DFT results

When PdRhO2 [R-3m] is calculated with r2SCAN, the ω$_{p}$ (E ∥ a) is 4.1 eV and the plasma energy along the c axis is 0.25 eV.
When SrZn11 [I41/amd] is calculated with r2SCAN, the ω$_{p}$ is 4.2 eV, the ⟨v_F²⟩^(1/2) is 0.81 ×10⁶ m/s, the spin-summed density of states at the Fermi energy is 0.16 per eV per atom, the λ is 0.25, the λ$_{tr}$ is 0.25 and the phonon energy ħω where cumulative λ$_{tr}$(ω) reaches λ$_{tr}$/2 is 14 meV.
When LaSn [Cmcm, orthorhombic] is calculated with PBEsol + spin-orbit coupling, the ω$_{p}$ is 2.9 eV, the ⟨v_F²⟩^(1/2) is 0.35 ×10⁶ m/s, the ħω_ln is 11 meV, the Allen–Dynes root-mean-square phonon frequency ω$_{2}$ is 12 meV, the λ⟨ω²⟩ is 45 meV² and the energy below which phonons contribute 50% of the EPC constant λ is 11 meV.
We ran PBEsol + spin-orbit coupling on Ca$_{2}$Pt$_{3}$Si [R$\bar{3}$m, rhombohedral] and found that its ω$_{p}$ is 4.3 eV, its ⟨v_F²⟩^(1/2) is 0.51 ×10⁶ m/s, its spin-summed density of states at the Fermi energy is 0.47 per eV per atom, its λ is 0.42, its λ$_{tr}$ is 0.44 and its phonon energy ħω where cumulative λ$_{tr}$(ω) reaches λ$_{tr}$/2 is 16 meV.
When BaIr2P2 [I4/mmm] is calculated with PBEsol + spin-orbit coupling, the ω$_{p}$ (E ∥ a) is 4.1 eV and the plasma energy along the c axis is 4.0 eV.
When α-Pt$_{2}$Si is calculated with PBEsol + spin-orbit coupling, the ω$_{p}$ is 6.7 eV, the ⟨v_F²⟩^(1/2) is 0.99 ×10⁶ m/s, the spin-summed density of states at the Fermi energy is 0.26 per eV per atom, the λ is 0.27, the λ$_{tr}$ is 0.24 and the phonon energy ħω where cumulative λ$_{tr}$(ω) reaches λ$_{tr}$/2 is 10 meV.
When Nb$_{2}$CS MAX phase is calculated with r2SCAN, the ω$_{p}$ is 4.9 eV, the ⟨v_F²⟩^(1/2) is 0.53 ×10⁶ m/s, the spin-summed density of states at the Fermi energy is 0.46 per eV per atom, the λ is 0.93, the λ$_{tr}$ is 1.02 and the phonon energy ħω where cumulative λ$_{tr}$(ω) reaches λ$_{tr}$/2 is 16 meV.
We ran r2SCAN on Hf [P6$_{3}$/mmc, hexagonal] and found that its ω$_{p}$ is 4.4 eV, its ⟨v_F²⟩^(1/2) is 0.39 ×10⁶ m/s, its ħω_ln is 10 meV, its Allen–Dynes root-mean-square phonon frequency ω$_{2}$ is 11 meV, its λ⟨ω²⟩ is 100 meV² and its energy below which phonons contribute 50% of the EPC constant λ is 12 meV.
We ran PBEsol + spin-orbit coupling on ordered Ta$_{0.5}$Nb$_{0.5}$Mn [P4/mmm, tetragonal] and found that its ω$_{p}$ is 4.5 eV, its ⟨v_F²⟩^(1/2) is 0.62 ×10⁶ m/s, its ħω_ln is 25 meV, its Allen–Dynes root-mean-square phonon frequency ω$_{2}$ is 28 meV, its λ⟨ω²⟩ is 110 meV² and its energy below which phonons contribute 50% of the EPC constant λ is 30 meV.
When PrCo4B [P6/mmm] is calculated with PBEsol, the plasma frequency of the majority-spin carriers is 2.7 eV, the majority-spin DOS at E$_{F}$ is 0.18 per eV per atom, the λ$_{ep}$ for majority-spin carriers is 0.23, the λ$_{tr}$ (majority spin) is 0.26, the Drude plasma energy ħω_p in the minority-spin channel is 1.4 eV and the minority-spin density of states at the Fermi level is 1.17 per eV per atom.
When Sc$_{4}$RuPd$_{3}$ [P4/mmm, tetragonal] is calculated with r2SCAN, the ω$_{p}$ is 5.5 eV, the ⟨v_F²⟩^(1/2) is 0.66 ×10⁶ m/s, the ħω_ln is 13 meV, the Allen–Dynes root-mean-square phonon frequency ω$_{2}$ is 17 meV, the λ⟨ω²⟩ is 65 meV² and the energy below which phonons contribute 50% of the EPC constant λ is 11 meV.
When LiSmCu2P2 [P-3m1] is calculated with r2SCAN, the ω$_{p}$ is 2.0 eV, the ⟨v_F²⟩^(1/2) is 0.63 ×10⁶ m/s, the ħω_ln is 17 meV, the Allen–Dynes root-mean-square phonon frequency ω$_{2}$ is 23 meV, the λ⟨ω²⟩ is 65 meV² and the energy below which phonons contribute 50% of the EPC constant λ is 16 meV.
We ran r2SCAN on cubic CdNi4Er [F-43m] and found that its ω$_{p}$ is 3.7 eV, its ⟨v_F²⟩^(1/2) is 0.35 ×10⁶ m/s, its spin-summed density of states at the Fermi energy is 0.62 per eV per atom, its λ is 0.14, its λ$_{tr}$ is 0.15 and its phonon energy ħω where cumulative λ$_{tr}$(ω) reaches λ$_{tr}$/2 is 18 meV.
We ran r2SCAN on BaNiGe [Pnma, orthorhombic] and found that its ω$_{p}$ is 1.9 eV, its ⟨v_F²⟩^(1/2) is 0.21 ×10⁶ m/s, its spin-summed density of states at the Fermi energy is 0.75 per eV per atom, its λ is 0.52, its λ$_{tr}$ is 0.45 and its phonon energy ħω where cumulative λ$_{tr}$(ω) reaches λ$_{tr}$/2 is 11 meV.
When Ir$_{4}$Si$_{5}$ [P2$_{1}$/m, monoclinic] is calculated with r2SCAN, the ω$_{p}$ is 3.5 eV, the ⟨v_F²⟩^(1/2) is 0.71 ×10⁶ m/s, the ħω_ln is 15 meV, the Allen–Dynes root-mean-square phonon frequency ω$_{2}$ is 23 meV, the λ⟨ω²⟩ is 170 meV² and the energy below which phonons contribute 50% of the EPC constant λ is 11 meV.
When LaAuGe [P63mc] is calculated with r2SCAN, the ω$_{p}$ (E ∥ a) is 1.7 eV and the plasma energy along the c axis is 0.90 eV.